At the LC-ωPBE-D3(BJ)/SMD//B3LYP-D4 level, the acidic hydrolysis of the Si-Si bond of Si(OH)3-SiH3 (Si cluster model) by H3O⁺(aq) (3 added explicit waters, c(etchant) = 1 mol/L, along the associative path) (remark: this method missed its lab check; probably too high, as the hydronium must stay beside the bond) shows a G(reactant complex) − G(separated reactants) at 25 °C of 30.2 kJ mol⁻¹, a first transition-state free energy with respect to infinitely separated reactants (silicon–oxygen bond formation and hydrogen transfer, 25 °C) of 85.7 kJ mol⁻¹, a ΔGIM relative to the sum of the isolated reactants (adduct intermediate, T = 25 °C) of 81.3 kJ mol⁻¹, a G_rel of TS2 (Si–Si scission + 3 H transfers, 25 °C, zero at isolated reactants) of 156.0 kJ mol⁻¹ and a relative free energy of the product complex (PC) at 25 °C, with the sum of the isolated reactants set to zero of -58.0 kJ mol⁻¹.

According to PBEsol, wurtzite GaN with Mg on 4.17% of the cation sites and Ta on 2.08% of the cation sites (stress-free, one quasi-random Ga45Mg2TaN48 cell, single domain) (remark: not checked against measurements) has a piezoelectric constant e33 of 0.82 C/m2, a piezoelectric constant e31 of -0.43 C/m2, a piezoelectric constant e15 of -0.29 C/m2 and an effective piezoelectric stress coefficient e31,f of a clamped film of -0.65 C/m2.

At the r2SCAN level, H in an interstitial position adjacent to As at the Si position in 4H-silicon carbide (4H polytype, charge 0, on the Si site with 4 C at 1.88 to 1.89 Å, atom: As with 1 H at 1.89 Å and 4 C at 1.93 to 1.96 Å, part of the defect) shows an As Bader charge q (ground state) of 1.37 e.

At the scalar-relativistic CCSD(T) level, a single gas-phase pair of neutral Na and Cu atoms (zero of energy at infinitely separated atoms, lowest electronic state obtained) (remark: not checked against measurements) shows a two-body interaction energy at 0.45 Å separation of 854.7 eV, a two-body interaction energy at 0.5 Å separation of 626.3 eV, a two-body interaction energy at 0.6 Å separation of 358.1 eV, a two-body interaction energy at 0.7 Å separation of 217.9 eV, a two-body interaction energy at 0.8 Å separation of 135.2 eV and a two-body interaction energy at 0.9 Å separation of 81.89 eV.

According to PBEsol, the Ta adatom on the Al-terminated (101) surface of tetragonal Al3Ta (Strukturbericht D0_22) (non-reconstructed surface, lowest-γ termination) (remark: not checked against measurements; its lowest form is Ta on Al's site plus Al adatom; this ideal face wouldn't be stable in equilibrium) has an effective formation energy, measured from the perfectly stoichiometric bulk crystal at 300 °C of 0.25 eV.

At the LAK on r²SCAN geometries level, an O atom (bonded to 1 In and 3 Ga at 1.91 to 2.33 Å) in amorphous In-Ga oxide (In:Ga = 1:5) (defect-free, quenched sample 1) (remark: such values missed their lab check; a learned potential made the glass) shows a ¹⁷O quadrupolar coupling constant C_Q of -1.92 MHz.

According to ωB97X-D3(BJ), the transition state of the gas-phase protolysis Rh(cod)Cp + CH3OH → Rh(CH3O)(cod) + CpH (singlet path; cod: 1,5-cyclooctadiene) has a Rh···C separation in the bond undergoing cleavage of 2.38 Å, a Mayer bond order of the breaking Rh–C bond of 0.65, a H···O separation in the bond undergoing cleavage of 1.38 Å, a Mayer bond order of the breaking H–O bond of 0.25, a r_Rh–O (forming bond) of 2.03 Å and a MBO of the forming Rh–O bond of 0.39.

According to r²SCAN on HSE06 geometries, C at the Si position in β-silicon nitride in P63/m (charge -1, spin 1/2, about C1 symmetry, nucleus: Si with 4 N at 1.73 to 1.75 Å, 2.71 Å from the atom with the most spin) (remark: this charge is never the stable one) has a net spin within the atom's Voronoi cell of 0.017 electrons.